Calculated properties

compound & space group & case & method & result & measured \\
\hline
Zn6AgSc & Cmmm & atomic ordering with Cmmm symmetry & r²SCAN & density 7.172 g/cm³; mean distance to the nearest neighbour 2.737 Å; lattice constant a 5.702 Å; lattice constant b 16.62 Å; lattice constant c 7.988 Å & - \\
Co3Si & P6_3/mmc & +1.5% axial strain in the [1-100] direction & MACE-MPA-0 (machine-learned potential) & volume 10.7 Å³/atom & - \\
B20 manganese monosilicide & - & at p = 5 GPa & r²SCAN & net magnetic moment 1.00 μB/atom & MnSi (B20, P213) at ambient pressure: saturation moment per atom = 0.2 μB (spontaneous moment per Mn; helimagnetic in zero field) \\
Mo8Cu & I4/mmm & - & EAM (force field) & shear modulus (Hill average) 111.2 GPa; Young's modulus (Hill average) 286.2 GPa; elastic constant C11 374.2 GPa; elastic constant C12 145.7 GPa; elastic constant C13 144.2 GPa; elastic constant C33 401.3 GPa & - \\